Calculated properties

r²SCAN run on AlNi₅ (010) surface (Pmmn, orthorhombic), 11.1 Å film finished: mean nearest-neighbour distance = 2.424 Å, film thickness t from the outermost nuclear positions = 9.782 Å, smallest interatomic separation = 2.384 Å
HSE run on Al₄InP₃Sb₂ (11-20) surface (R3m, rhombohedral), 6.2 Å film finished: mean nearest-neighbour distance = 2.422 Å, film thickness t from the outermost nuclear positions = 4.957 Å, smallest interatomic separation = 2.310 Å
r²SCAN run on MnBaAs₂O₈ (100) surface (C2/m, monoclinic), 8.1 Å film (remark: not the ground state) finished: mean nearest-neighbour distance = 1.771 Å, film thickness t from the outermost nuclear positions = 7.604 Å, smallest interatomic separation = 1.668 Å
HSE run on corundum-type In₂O₃ (0001) surface (R-3c, rhombohedral), 7.3 Å film finished: mean nearest-neighbour distance = 2.058 Å, film thickness t from the outermost nuclear positions = 5.029 Å, smallest interatomic separation = 1.978 Å
r²SCAN run on Sc5ZrP6 (C2/m), (010) surface, 5.6 Å film finished: mean nearest-neighbour distance = 2.604 Å, film thickness t from the outermost nuclear positions = 3.902 Å, smallest interatomic separation = 2.546 Å
r²SCAN run on AgY₄ (101) surface (I4/mmm, tetragonal), 3.5 Å film finished: mean nearest-neighbour distance = 3.292 Å, film thickness t from the outermost nuclear positions = 2.647 Å, smallest interatomic separation = 3.247 Å
rev-vdW-DF2 run on ZnPbSe₂ (P6₃mc, hexagonal), two-dimensional crystal, 1 layer finished: mean nearest-neighbour distance = 2.603 Å, z_max − z_min of the atomic positions = 4.893 Å, cell parameter a = 4.048 Å
HSE run on NiMg₂O₃ (11-20) surface (P-3m1, trigonal), 6.0 Å film finished: mean nearest-neighbour distance = 1.984 Å, film thickness t from the outermost nuclear positions = 4.374 Å, smallest interatomic separation = 1.968 Å
r²SCAN run on Zn₆Pd₃La₂ (10-10) surface (P-62m, hexagonal), 13.2 Å film finished: mean nearest-neighbour distance = 2.646 Å, film thickness t from the outermost nuclear positions = 11.75 Å, smallest interatomic separation = 2.499 Å
r²SCAN run on GaZnTa₄C₂ (11-20) surface (P-6m2, hexagonal), 6.2 Å film finished: mean nearest-neighbour distance = 2.200 Å, film thickness t from the outermost nuclear positions = 4.611 Å, smallest interatomic separation = 2.037 Å
HSE run on Al₂In₃P₄Sb (11-20) surface (R3m, rhombohedral), 4.1 Å film finished: mean nearest-neighbour distance = 2.425 Å, film thickness t from the outermost nuclear positions = 2.958 Å, smallest interatomic separation = 2.292 Å
HSE run on CdPb₄S₅ (010) surface (Immm, orthorhombic), 11.7 Å film finished: mean nearest-neighbour distance = 2.702 Å, film thickness t from the outermost nuclear positions = 9.347 Å, smallest interatomic separation = 2.671 Å
r²SCAN run on Rh3Sn (I4/mmm), (100) surface, 7.9 Å film finished: mean nearest-neighbour distance = 2.682 Å, film thickness t from the outermost nuclear positions = 6.298 Å, smallest interatomic separation = 2.644 Å
GGA-PBEsol run on Mn₂GeO₄, film, in (010) orientation,, about 14 Å thick, with Zn for the outermost Mn finished: mean nearest-neighbour distance = 1.935 Å, z_max − z_min of the atomic positions = 12.45 Å, d_NN between a substituted site and the rest of the film = 1.897 Å
r²SCAN run on Zr₃C₂N (10-10) surface (P-3m1, trigonal), 8.5 Å film finished: mean nearest-neighbour distance = 2.168 Å, film thickness t from the outermost nuclear positions = 7.160 Å, smallest interatomic separation = 2.071 Å
r²SCAN run on BiZr₈ (001) surface (I4/mmm, tetragonal), 4.2 Å film finished: mean nearest-neighbour distance = 2.991 Å, film thickness t from the outermost nuclear positions = 2.894 Å, smallest interatomic separation = 2.931 Å
r²SCAN run on Al₂InIr₃ (110) surface (P4/mmm, tetragonal), 6.3 Å film finished: mean nearest-neighbour distance = 2.588 Å, film thickness t from the outermost nuclear positions = 4.854 Å, smallest interatomic separation = 2.496 Å
GGA-PBEsol run on Al, film, in (10-11) orientation,, about 11 Å thick, with Co for the outermost Al finished: mean nearest-neighbour distance = 2.429 Å, z_max − z_min of the atomic positions = 8.463 Å, d_NN between a substituted site and the rest of the film = 2.302 Å
HSE run on TaTlSe₃ (010) surface (Pnma, orthorhombic), 7.2 Å film finished: mean nearest-neighbour distance = 2.516 Å, film thickness t from the outermost nuclear positions = 6.920 Å, smallest interatomic separation = 2.342 Å
r²SCAN run on ordered InAs₀.₄Sb₀.₆ (010) surface (Cm, monoclinic), 9.0 Å film finished: mean nearest-neighbour distance = 2.692 Å, film thickness t from the outermost nuclear positions = 7.583 Å, smallest interatomic separation = 2.621 Å
HSE run on Zn₂Hg₂S₃Se (010) surface (Cm, monoclinic), 4.0 Å film finished: mean nearest-neighbour distance = 2.329 Å, film thickness t from the outermost nuclear positions = 2.626 Å, smallest interatomic separation = 2.258 Å
GGA-PBEsol run on PtCo₂ (001) surface (I4₁/amd, tetragonal), 16.4 Å film finished: mean nearest-neighbour distance = 2.503 Å, film thickness t from the outermost nuclear positions = 14.51 Å, smallest interatomic separation = 2.423 Å
r²SCAN run on V₂TiN (100) surface (P4/nmm, tetragonal), 6.0 Å film finished: mean nearest-neighbour distance = 2.082 Å, film thickness t from the outermost nuclear positions = 4.405 Å, smallest interatomic separation = 1.850 Å
r²SCAN run on L12 Rh₃Ta (111) surface, 13.3 Å film finished: mean nearest-neighbour distance = 2.637 Å, film thickness t from the outermost nuclear positions = 11.09 Å, smallest interatomic separation = 2.603 Å